Simulation summary

compound  space group  case  functional  result
SnHgS₂  P3̄m1  -  DFT (PBEsol)  compression modulus 24 GPa
Ca₃GaO  Pm3̄m  gallium-site mercury, 1 in 7  DFT (r2SCAN)  density of electronic states g(E) within roughly 0.4 eV on either side of the Fermi level 0.512 states/eV per atom
Ga₅As₄Sb  I4̄m2  neutral antimony-on-gallium antisite defect (site 2 of 3), 30-atom cell, from the pure elements  DFT (r2SCAN)  formation enthalpy 2.75 eV
Ta₅Si₃  Fmmm  -  DFT (PBEsol)  density of electronic states g(E) within roughly 0.4 eV on either side of the Fermi level 0.360 states/eV per atom